Simulation summary

Ge1 N2 Zn1 [P3m1, #156]
functional: PW91
energy relative to the Pna21 order: 194.9 meV/atom

ZnSnN2 [Pca21]
functional: HSE06
remark: doubtful: it includes the strain energy of another functional's geometry
energy relative to the Pna21 order: 85.37 meV/atom